ωB97X-D3(BJ) run on transition state of the gas-phase silylation Co(tmeda)Cl2 + SiH2Cl2 → Co(SiHCl2)(tmeda)Cl + HCl, quartet path; tmeda: tetramethylethylenediamine finished: Co-Cl distance (breaking bond) = 2.75 Å, Co-Cl Mayer bond order (breaking bond) = 0.34, H-Si distance (breaking bond) = 1.73 Å, H-Si Mayer bond order (breaking bond) = 0.37, Co-Si distance (forming bond) = 2.59 Å, Co-Si Mayer bond order (forming bond) = 0.51